{"compound": "monoclinic Rh₂SnTe", "space_group": "P2₁/m", "method": "r2SCAN+rVV10", "atomic volume [Å³/atom]": 18.6}
{"compound": "half-Heusler HfPtGe", "method": "DFT-r2SCAN", "bulk modulus [GPa]": 164}
{"compound": "tetragonal AgI", "space_group": "I4/mmm", "method": "HSE06+D3", "ΔH_f [eV atom⁻¹]": -0.24, "experiment": "AgI (phase not stated): formation enthalpy = -0.3205 eV/atom (298 K)"}
{"compound": "NbMo7Ge4Si12", "space_group": "P4/mmm", "system": "(001) surface", "method": "DFT-r2SCAN", "E_surf [J/m²]": 1.42}
{"compound": "tetragonal K₄Au₂Se", "space_group": "I4/mmm", "method": "DFT-HSE06", "calculated smallest direct gap [eV]": 1.67, "calculated band gap with SOC [eV]": 1.44}
{"compound": "orthorhombic W₃TeSe₅", "space_group": "Cmc2₁", "system": "(001) face", "method": "r2SCAN+rVV10", "E_surf [J/m²]": 0.19}
{"compound": "BaAc2GeSe2", "space_group": "Pmma", "method": "r2SCAN+rVV10", "ΔH_f [eV atom⁻¹]": -1.86}
{"compound": "orthorhombic Hf₃NiPt₂", "space_group": "Cmcm", "method": "DFT-r2SCAN", "ΔH_f [eV atom⁻¹]": -0.96}
{"compound": "monoclinic HfMo₇", "space_group": "C2/m", "system": "(10-1) face", "method": "DFT-r2SCAN", "electron work function [eV]": 4.46}
{"compound": "Zn2HfO4", "space_group": "R-3", "method": "DFT-HSE06", "calculated energy band gap [eV]": 4.55}
{"compound": "tetragonal Sc₄SnSe₃", "space_group": "I4/mmm", "method": "DFT-PBEsol", "ΔH_f [eV atom⁻¹]": -1.42}
{"compound": "monoclinic Si₁₅BC₁₆", "space_group": "Cm", "system": "(010) face", "method": "DFT-r2SCAN", "IP [eV]": 5.54}
{"compound": "orthorhombic CsNbTeO₆", "space_group": "Ima2", "system": "neutral oxygen vacancy, O-rich", "method": "DFT-HSE06", "energy of formation [eV]": 2.22}
{"compound": "hexagonal Ag₅Al", "space_group": "P-62m", "method": "DFT-r2SCAN", "bulk modulus [GPa]": 108}
{"compound": "tetragonal LaSi₂", "space_group": "P4₂/mmc", "method": "DFT-r2SCAN", "atomic volume [Å³/atom]": 21.8}
{"compound": "triclinic NaLa₁₂Sn₂VO₂₄", "space_group": "P1", "method": "DFT-HSE06", "calculated band gap with SOC [eV]": 3.19}
{"compound": "tetragonal BaAgSF", "space_group": "P4/nmm", "method": "DD-RSH-CAM with spin-orbit coupling", "calculated energy band gap [eV]": 3.38}
{"compound": "tetragonal Rb₂Ba₁₀Si₄O₁₉", "space_group": "P4/m", "method": "DFT-r2SCAN", "ρ [g/cm^3]": 5.37, "cohesion energy [eV atom⁻¹]": 5.69}
{"compound": "tetragonal Hf₂TaN₂", "space_group": "P4/nmm", "method": "DFT-r2SCAN", "atomic volume [Å³/atom]": 13.1}
{"compound": "orthorhombic AgS₂", "space_group": "Pnnm", "method": "r2SCAN+rVV10", "shear modulus [GPa]": 20, "E-modulus [GPa]": 54}
{"compound": "hexagonal HgMoTe₂", "space_group": "P6₃/mmc", "method": "DFT-r2SCAN", "electronic dielectric permittivity ε_el (r2SCAN meta-GGA)": 15.30}
{"compound": "trigonal Ti₂W", "space_group": "P-3m1", "method": "DFT-r2SCAN", "atomic volume [Å³/atom]": 16.3}
{"compound": "α-NbO(PO₄)", "system": "(001) face", "method": "r2SCAN+rVV10", "IP [eV]": 9.20}
{"compound": "NiGaSi", "space_group": "F-43m", "system": "(111) surface", "method": "RPBE", "E_ad of H using RPBE [eV]": -0.31}